revPBE predicts that a P substitutional on C (P_C) (next to 3 C and 1 Si) in SiC3 (space group R3m, #160) (biaxial ε∥ = -0.75% in (0001) ({111} in cubic indices), 1/21 substitution) has a computed widest gap near the Fermi level of 0.835 eV and a computed gap between filled and empty levels of 0.000 eV. SCAN predicts that ordered Al0.5In0.5 (space group P4/mmm, #123) has a volume of 20.9 Å³/atom. HSE06@PBE gives a (11-20)-oriented MgZn2S2Se surface (space group P3m1, #156) (slab thickness = 4.0 Å) an ionization potential of 6.90 eV. PET-OMat-S (machine-learned potential) gives the (110) surface of tetragonal zircon BiVO4 (space group I41/amd) (10.3 Å film) a surface energy of 0.47 J/m2. PBEsol predicts that ordered NiGe0.25Si0.75 (space group Pm, #6) has a density of states within about 0.4 eV of the Fermi level of 0.304 states/eV per atom. PBE predicts that a neutral Si interstitial in GeSi3 (space group P2/m) (32-atom cell, Ge-rich) has a formation energy of 3.39 eV. PBE predicts that Al substituting for Si in GeSiO4 (space group P-421m) (1 in 4) has a lattice constant a of 4.391 Å, a lattice constant c of 5.661 Å, a mean distance from the doped site to its 6 nearest neighbours of 1.898 Å and a change in volume per atom of 1.893 %. PBEsol predicts that ordered LiAl0.5Ga0.5O2 (space group Pc, #7) has a volume of 10.4 Å³/atom. PBEsol predicts that CeNi2GaAs (space group I4mm, #107) (remark: without LO-TO splitting) has a highest zone-center phonon of 258 cm-1. optB88-vdW gives a (1 1 0)-oriented ordered Ti0.5Zr0.5N surface (space group P4/mmm, #123) (slab thickness = 11.0 Å) a work function of 2.73 eV. HSE06@PBE gives a (1 0 0)-oriented Te8S surface (space group C2, #5) (slab thickness = 7.4 Å) an electron affinity of 3.82 eV. LDA gives Na3Ba3BiP2 (space group P-6, #174) a formation energy of -0.88 eV/atom.